(C10H10N2)(C4O4) in No. 2 by r²SCAN+rVV10 -> EFG Vzz (N) -2.98 ×10²¹ V/m², asymmetry parameter η of the N EFG tensor 0.41, N quadrupolar coupling magnitude 1.47 MHz, highest NQR transition frequency for N 1.26 MHz
Ti6WRu5 in Immm, 99Ru Mössbauer spectrum by r2SCAN -> mean isomer shift δ with respect to metallic ruthenium 0.04 mm/s
Fe3CoNi6 in P21/m by r2SCAN -> ΔHf -0.08 eV/atom
KLi2AcSb2 in No. 164 by r²SCAN+rVV10 shifted to the HSE06 gap -> n(0) 2.97, electronic part of the relative permittivity (εel) 8.85, index of refraction at 589 nm 4.39, optical anisotropy Δn in the long-wavelength limit 0.037, birefringence Δn at 589 nm 1.323, photon energy at which the direct absorption coefficient reaches 1 μm⁻¹ 1.76 eV
La5Pt3 in No. 193 by r2SCAN -> imaginary part of the interband dielectric function at 0.5 eV 94, imaginary part of the interband dielectric function at 0.75 eV 66, imaginary part of the interband dielectric function at 1 eV 67, imaginary part of the interband dielectric function at 1.25 eV 38, imaginary part of the interband dielectric function at 1.5 eV 28, imaginary part of the interband dielectric function at 2 eV 14
AgCu2PdCl6 in No. 2 by r²SCAN+U+rVV10 -> silver 4d density of states at the Fermi energy per eV per silver atom 0.17, copper 3d density of states at the Fermi energy per eV per copper atom 0.15, palladium 4d density of states at the Fermi energy per eV per palladium atom 0.67, chlorine 3p density of states at the Fermi energy per eV per chlorine atom 0.21
Co5Pt in No. 38 by r2SCAN -> saturation magnetisation μ_0M_s 1.60 T, spin polarization of the density of states at the Fermi level -66 %
Ho3Tm5N8 in R-3m by r2SCAN -> dNN(Tm–N) 2.40 Å, dNN(Ho–N) 2.41 Å